First-principles data

Crystal & Symmetry & System & experimental value & Functional & Result \\
\hline
cubic LaAlO$_{3}$ & - & +0.75% (001) biaxial strain & unstrained LaAlO3 (amorphous): band gap 5.6 eV & HSE06 & calculated energy band gap 4.77 eV \\
LuPrSn$_{6}$ & P4/mmm & +0.8% (001) biaxial strain & - & SevenNet-0 (machine-learned potential) & volume 26.8 A^3/atom \\
Ba$_{3}$Ru$_{2}$CrO$_{9}$ & P6$_{3}$/mmc & - & - & PBE+U & length of lattice vector a 5.757 Å; c-axis length 14.12 Å \\
W4TaN5 & I4/m & at 3 GPa & - & PBEsol & length of lattice vector a 7.078 Å; c-axis length 4.113 Å; D$_{calc}$ 15.90 g/cm³; mean nearest-neighbour distance 2.099 Å \\